Simulation summary

| Compound | System | Functional | Remark | NQCC C_Q for ¹⁷O [MHz] |
|---|---|---|---|---|
| non-crystalline InGaZnO4 formed by cooling at 270 kelvin per picosecond | O atom (bonded to 2 In and 2 Zn at 1.99 to 2.09 Å), defect-free, quenched sample 3 | r2SCAN with semicore states | such values missed their lab check; a learned potential made the glass | -2.32 |